Q: What does r²SCAN give for an ordered alloy with Ga on 1 of 2 Al sites in AlN (P63mc) (wurtzite structure, neutral AlGaN2 cell of symmetry P3m1, Ga fills whole (0001) planes, in tension along [0001], other stresses relaxed)?
A: The strain energy (at 15% tensile strain) is 239.1 meV/atom, the strain energy (at 16.2% tensile strain) is 270.3 meV/atom and the strain energy (at 17.5% tensile strain) is 300.2 meV/atom.

Task: estimate the r²SCAN result for TiN (Fm-3m) (in tension along [111], other stresses relaxed) (remark: past the first instability in r2SCAN).
Answer: strain energy (at 32.5% tensile strain) 1098.2 meV/atom, strain energy (at 35% tensile strain) 1243.4 meV/atom, strain energy (at 37.5% tensile strain) 1392.4 meV/atom, strain energy (at 40% tensile strain) 1543.9 meV/atom, strain energy (at 42.5% tensile strain) 1696.9 meV/atom and strain energy (at 45% tensile strain) 1849.6 meV/atom